Compound, System, Theory, Remark, Result
substitutional N on the Ge site with added H near the GeO2/Ge(001) interface, 4.0 Å into the Ge from interface 1, TASK, one site in one model; the same calculation in HSE06 missed its lab check, transition level above valence band of Ge (0/-2) 0.38 eV
near-interface Ge vacancy in SiO2/Ge(001), "4.9 Å into the Ge from interface 1, at a site bonded to 4 Ge", HISS, one site in one model; not converged with the cell's size; the same calculation in HSE06 missed its lab check, transition level above valence band of Ge (0/-1) 0.18 eV; transition level above valence band of Ge (-1/-2) 0.63 eV; transition level above valence band of Ge (-2/-3) 0.84 eV
O-vacancy defect near the interface between HfO2 and Ge(001), "0.2 Å into the amorphous HfO2 from interface 2, the lower (001) face of Ge against HfO2, at a site bonded to 2 Ge + 1 Hf", HSE, one site in one model; a metastable level; includes a wider rearrangement of the stack; the carrier is trapped on other atoms nearby; a lower structure may be missing; this method missed its lab check, transition level above valence band of Ge (+2/+1) 0.07 eV; transition level below conduction band of Ge (+2/+1) 0.59 eV; transition level above valence band of amorphous HfO2 (+2/+1) 1.86 eV; transition level below conduction band of amorphous HfO2 (+2/+1) 3.70 eV